{"formula": "Bi2O5B (110) surface", "sg": "Cmc21", "xc": "DFT-r2SCAN", "surface formation energy [J m⁻²]": 0.34}
{"formula": "Sn2BeMgP4 (110) surface", "sg": "I-4", "xc": "DFT-r2SCAN", "surface formation energy [J m⁻²]": 0.86}
{"formula": "MoCr2", "sg": "Fd-3m", "case": "(110) surface, no spin", "xc": "r2SCAN+rVV10", "surface formation energy [J m⁻²]": 3.65}
{"formula": "PtBiSe (210) surface", "sg": "P213", "xc": "r2SCAN+rVV10", "surface formation energy [J m⁻²]": 0.76}
{"formula": "luzonite-type Ga3InP4 (210) surface", "sg": "P-43m", "xc": "DFT-r2SCAN", "remark": "may be polar", "surface formation energy [J m⁻²]": 1.08}
{"formula": "Mn3Ir5", "sg": "Cmmm", "case": "(221) surface", "xc": "DFT-r2SCAN", "surface formation energy [J m⁻²]": 2.26}
{"formula": "Rh6ZrGe4 (30-31) surface", "sg": "P-6m2", "xc": "DFT-r2SCAN", "surface formation energy [J m⁻²]": 1.73}
{"formula": "NiLa2N (130) surface", "sg": "Cmcm", "case": "no spin", "xc": "DFT-r2SCAN", "surface formation energy [J m⁻²]": 1.00}
{"formula": "Al2Ti6C (0001) surface", "sg": "P-3m1", "xc": "DFT-r2SCAN", "surface formation energy [J m⁻²]": 1.96}
{"formula": "KI3 (102) surface", "sg": "Pnma", "xc": "DFT-r2SCAN", "surface formation energy [J m⁻²]": 0.10}
{"formula": "Ni2NbGa", "sg": "P63/mmc", "case": "(21-30) surface", "xc": "DFT-r2SCAN", "surface formation energy [J m⁻²]": 2.43}
{"formula": "Pd13Ge2", "sg": "P-1", "case": "(131) surface", "xc": "DFT-r2SCAN", "surface formation energy [J m⁻²]": 1.49}
{"formula": "Al4Y4O11 (112) surface", "sg": "P1", "xc": "DFT-r2SCAN", "surface formation energy [J m⁻²]": 1.56}
{"formula": "Pb2P2S6 (10-2) surface", "sg": "P21/c", "xc": "r2SCAN+rVV10", "surface formation energy [J m⁻²]": 0.29}
{"formula": "AgHg2InTe4", "sg": "I-42m", "case": "(102) surface", "xc": "r2SCAN+rVV10", "surface formation energy [J m⁻²]": 0.34}
{"formula": "Ba2W3O10", "sg": "C2/m", "case": "(001) surface", "xc": "r2SCAN+rVV10", "surface formation energy [J m⁻²]": 0.89}